According to anisotropic Eliashberg theory in PBEsol, CaMg2 (space group P63/mmc) has a Tc obtained by solving the anisotropic Eliashberg equations of 0.0 K.